Computed values

H/Ru(0001) (1 ML, fcc hollow), surface Ru atom (bonded to 2 H and 9 Ru; level with the adsorbate-free surface's top heavy atom) beside reacted CF (turned into CHF (with H from the slab, on Ru)), coverage 0.99 per nm² / r²SCAN ΔSCF on r²SCAN+rVV10 geometries (remark: its lab check passed, but had no case like this; other products may be lower) / Ru 3d5/2 binding energy (referenced to the Fermi level, calibrated to one measured line): 279.81 eV / Ru 3d5/2 chemical shift referenced to the substrate's own Ru 3d5/2 line: -0.19 eV / initial-state part of BE(Ru 3d5/2) − BE(substrate Ru 3d5/2): -0.09 eV / Ru 3d5/2 XPS shift due to final-state effects, measured from the substrate's own peak: -0.10 eV